Within HSE06, a Hf atom (bonded to 6 O at 1.93 to 2.32 Å; 5.0 Å into the amorphous HfO2 from the SiO2/HfO2 interface nearest the channel's upper face) in a stack of HfO2 on (001) Si with a nitrided SiO2 IL (remark: one small model of the interface) is found to have an intrinsic-atomic-orbital (IAO) charge of Hf (ground state) of 1.55 e.
Within HSE06, a Hf atom (bonded to 1 H at 1.95 Å and 7 O at 2.02 to 2.35 Å; bonded to the added H; 1.0 Å into the orthorhombic HfO2 from the interface) at interstitial H (charge -1; 1.1 Å into the orthorhombic HfO2 from the interface) in a stack of (100)-oriented orthorhombic HfO2 on amorphous SiO2 (remark: one small model of the interface) is found to have an intrinsic-atomic-orbital (IAO) charge of Hf (ground state) of 1.48 e.
A Hf atom (bonded to 6 O at 1.94 to 2.54 Å and 1 H at 2.10 Å; bonded to the added H; 1.3 Å into the orthorhombic Hf0.5Zr0.5O2 from the interface) at an O vacancy with added H (charge -1; 0.3 Å into the amorphous SiO2 from the interface) in a stack of orthorhombic Hf0.5Zr0.5O2(100) on amorphous SiO2 was studied in HSE06 (remark: one small model of the interface; the alloy is an ordered stand-in; atoms move off their sites), where its intrinsic-atomic-orbital (IAO) charge of Hf (ground state) equals 1.38 e.